First-principles data

formula & system & functional & remark & result \\
\hline
a-InZnO (In:Zn = 2:1) & O atom (bonded to 3 In; 2.56 Å from the defect) at an O vacancy holding one H (charge -1; as H on metal; the missing O was bonded to 3 In; nearest metals In at 1.5 Å, In at 2.1 Å, In at 2.4 Å, Zn at 2.4 Å and In at 3.6 Å) & HSE06 on r²SCAN geometries & such values missed their lab check; a learned potential made the glass; it may ionize in a larger cell; metals trap two of the electrons, and in HSE06 such forms are almost never as stable as charge +1; includes a lasting rearrangement of the glass & ¹⁷O quadrupolar coupling constant C_Q 5.86 MHz \\
amorphous In-Ga-Zn oxide (In:Ga:Zn = 5:1:3) & O atom (neighbours Zn at 1.97 Å (which has 4 O), In at 2.13 Å (5 O), In at 2.22 Å (4 O), In at 2.35 Å (6 O); 2.66 Å from the defect) at an O vacancy (charge 0; the missing O was bonded to 3 In and 1 Ga; nearest metals In at 2.0 Å, In at 2.1 Å, In at 2.3 Å, Ga at 2.6 Å and In at 3.5 Å) & DFT (r2SCAN) & such values missed their lab check; a learned potential made the glass; it may ionize in a larger cell & ¹⁷O quadrupolar coupling constant C_Q 3.49 MHz; electric-field-gradient (EFG) asymmetry η 0.49 \\
amorphous 1:1:2 indium-gallium-zinc oxide & O atom (bonded to 2 In and 2 Zn at 2.02 to 2.26 Å), non-defective cell, melt-quench realization 2 & HSE06 on r²SCAN geometries & such values missed their lab check; a learned potential made the glass; the sign means little, as η is near 1 & ¹⁷O quadrupolar coupling constant C_Q 3.24 MHz \\
amorphous 2:1:1 indium-gallium-zinc oxide & O atom (bonded to 2 In, 1 Ga and 1 Zn; to 1 In, 1 Ga and 1 Zn without the defect; 2.58 Å from the defect) at an O vacancy holding one H (charge -1; as H on metal; the missing O was bonded to 1 In and 2 Ga; nearest metals Ga at 1.9 Å, In at 2.0 Å, Ga at 2.7 Å, Zn at 3.1 Å and Zn at 3.3 Å) & DFT (r2SCAN) & such values missed their lab check; a learned potential made the glass; it may ionize in a larger cell; metals trap two of the electrons, and in HSE06 such forms are almost never as stable as charge +1 & ¹⁷O quadrupolar coupling constant C_Q 2.43 MHz; electric-field-gradient (EFG) asymmetry η 0.18 \\
amorphous In-Ga oxide (In:Ga = 3:1) & O atom (bonded to 3 In; 2.55 Å from the defect) at an O vacancy holding one H (charge -1; as H on metal; the missing O was bonded to 3 In and 1 Ga; nearest metals Ga at 1.3 Å, In at 1.7 Å, In at 2.6 Å, In at 2.6 Å and In at 3.7 Å) & HSE06 on r²SCAN geometries & such values missed their lab check; a learned potential made the glass; metals trap two of the electrons, and in HSE06 such forms are almost never as stable as charge +1 & ¹⁷O quadrupolar coupling constant C_Q 6.14 MHz \\
melt-quenched amorphous InGaZnO$_4$ (quench rate 270 K/ps) & O atom (bonded to 1 Ga and 2 Zn; 2.50 Å from the defect) at interstitial H (charge +1; as a hydroxyl; nearest metals Zn at 2.6 Å, In at 2.6 Å, In at 2.7 Å, Ga at 3.4 Å and Ga at 3.4 Å) & DFT (r2SCAN) & such values missed their lab check; a learned potential made the glass & ¹⁷O quadrupolar coupling constant C_Q 5.13 MHz; electric-field-gradient (EFG) asymmetry η 0.41 \\
amorphous 4:2:3 indium-gallium-zinc oxide & O atom (bonded to 1 In, 1 Ga and 1 Zn; 1.96 Å from the defect) at interstitial H (charge +1; as a hydroxyl; nearest metals Zn at 2.5 Å, In at 2.6 Å, In at 2.9 Å, In at 3.1 Å and Ga at 3.2 Å) & DFT (r2SCAN) & such values missed their lab check; a learned potential made the glass & ¹⁷O quadrupolar coupling constant C_Q 4.01 MHz; electric-field-gradient (EFG) asymmetry η 0.73 \\
a-InZnO (In:Zn = 1:3) & O atom (bonded to 3 In and 1 Zn; 2.54 Å from the defect) at interstitial H (charge -1; as H on metal; nearest metals Zn at 1.6 Å, Zn at 1.7 Å, In at 2.7 Å, Zn at 2.7 Å and In at 2.8 Å) & DFT (r2SCAN) & such values missed their lab check; a learned potential made the glass; usually not the lowest form at this charge & ¹⁷O quadrupolar coupling constant C_Q -1.62 MHz; electric-field-gradient (EFG) asymmetry η 0.87 \\